1. hexagonal MgAuSb (space group P63mc): PBEsol (remark: without LO-TO splitting) maximum zone-center phonon frequency (no LO-TO splitting) 211 cm⁻¹
2. Sr2RuSe4 (space group I4/mmm): MACE-MPA-0 (machine-learned potential) (remark: without LO-TO splitting) maximum zone-center phonon frequency (no LO-TO splitting) 227 cm⁻¹